First-principles data

Compound  Space group  System  Theory  Average volume per atom [Å3/atom]
Ni₄FeMn  Pmmm, #47  -  PBEsol  10.6
GaInY₄N₂  P-6m2, #187  -  PBEsol  19.9
NiCoHfSi₂  Cccm, #66  -  LDA  12.8
Al₂Mg₃P₄  C2/c, #15  -  PBEsol  19.6
ZrAl₂SrO₆  P4/mmm, #123  -  AM05  10.0
TiAlO3  Pnma  -  BEEF-vdW  9.3
GaIn₄P₃As₂  Imm2, #44  ε_biax = -1% in the (001) plane  PET-OMat-S (machine-learned potential)  26.1
ZnCd₃STeSe₂  Amm2, #38  -  PBEsol  27.2